Compound & Space group & Case & Functional & ΔE (vs. R3m phase) [meV/atom] \\
\hline
6H-SiC & P6_3mc & started as P63mc & non-SCC DFTB (tight binding) & -1.82 \\